Crystal & Space group & System & Theory & Mean radial displacement of the defect's first coordination shell (positive outward) [Å] & max. displacement of host atoms [Å] \\
\hline
LiBa3Ta2O9 & P-3m1 & neutral Ba vacancy (site 1 of 2), 30-atom cell & r2SCAN & 0.035 & 0.102 \\